LuSrBaAsO<sub>6</sub> [F-43m]; WC (remark: doubtful: it includes the strain energy of another functional's geometry); ΔE<sub>mix</sub> vs. Fm-3m Ba<sub>2</sub>LuAsO<sub>6</sub> and Fm-3m Sr<sub>2</sub>LuAsO<sub>6</sub> 4.689 meV per atom